Simulation summary

According to PBEsol with a finer k-mesh on r²SCAN+rVV10 geometries, ferroelectric orthorhombic (Pca2_1) HfO2(001) sandwiched between RhAl(110) electrodes under short-circuit conditions (8 cation planes thick, CsCl-type RhAl strained to fit the film, abrupt single-domain model, polarization counted from cubic fluorite, polarized from bottom to top, with one O moved from the film's outermost layer into the electrode at the top interface, one per 79 Å², neutral cell) (remark: the same calculation in r2SCAN+rVV10 missed its lab check; an electrode reconstructed) has a film-to-electrode O transfer energy ΔE of 2.82 eV.
At the RPBE on r²SCAN+rVV10 geometries level, a ferroelectric o-phase (Pca21) Hf0.5Zr0.5O2 (001) layer between two grounded Au (111) contacts (8 cation planes thick, ordered alloy, fcc Au strained to fit the film, abrupt single-domain model, polarization counted from cubic fluorite, polarized from bottom to top, with one O moved from the film's outermost layer into the electrode at the top interface, one per 79 Å², neutral cell) (remark: the same calculation in r2SCAN+rVV10 missed its lab check; an electrode reconstructed; the defect may be spread over several sites) shows a film-to-electrode O transfer energy ΔE of 3.71 eV.